{"formula": "one indium atom on free-standing monolayer 1H-MoTe2 with one molybdenum vacancy", "xc": "rev-vdW-DF2 on r²SCAN+rVV10 geometries", "remark": "not checked against measurements; assumes that the spin changes freely; leaving the opening costs more", "barrier to pass through the sheet from its deepest site [eV]": 1.34}
{"formula": "one Ta adatom on free-standing monolayer 1H-MoS2 carrying a columnar O double substitution of S", "xc": "rev-vdW-DF2 on r²SCAN+rVV10 geometries", "remark": "not checked against measurements; a lower state that displaces an atom of the sheet isn't counted", "barrier to pass through the sheet from its deepest site [eV]": 2.92}
{"formula": "one Mo atom on free-standing monolayer 1T-ZrS2 with two S vacancies, one in each face and as close as they can be", "xc": "r²SCAN+rVV10", "remark": "not checked against measurements; may not be converged; the empty opening is metastable; assumes that the spin changes freely", "barrier to pass through the sheet from its deepest site [eV]": 1.35}
{"formula": "one tungsten atom on an unsupported InSe monolayer with one selenium vacancy on the upper side", "xc": "HSE06+rVV10 on r²SCAN+rVV10 geometries", "remark": "not checked against measurements; may not be converged; the highest hop lies on one face, not in the crossing; assumes that the spin changes freely; leaving the opening costs more", "barrier to pass through the sheet from its deepest site [eV]": 4.18}